First-principles data

r2SCAN-D4/SMD//B3LYP-D4 predicts that the aqueous cleavage of the Ge-Ge bond of Ge(OGeH3)(GeH3)2-GeH3 (a cluster model of germanium under its native oxide) by water (3 further explicit waters, in pure water, associative path) (remark: this method missed its lab check; in ωB97M-V/SMD it lies below a neighboring minimum, so is no barrier from that side) has a Gibbs free energy of the first transition state (Ge-O bond formation and H transfer) relative to the separated reactants at 25 °C of 111.0 kJ mol⁻¹ and a free energy of the third activated complex (H transfer) relative to the sum of the individual reactant free energies at 25 °C of 111.5 kJ mol⁻¹.